ωB97M-V with measured sublimation enthalpies gives the reaction MoH2Cp2(g) + 20 H2O(g) → Mo(s) + 10 CO2(g) + 26 H2(g) (remark: this method missed its lab check) a reaction enthalpy at 298 K of 6.81 eV.
ωB97M(2) with measured sublimation enthalpies gives the reaction Ru(dmbd)(CO)3(g) + 17 O3(g) → Ru(s) + 6 CO2(g) + 3 CO(g) + 17 O2(g) + 5 H2O(g) (dmbd: 2,3-dimethylbutadiene) (remark: the same calculation in ωB97M-V missed its lab check) a reaction enthalpy at 298 K of -65.99 eV.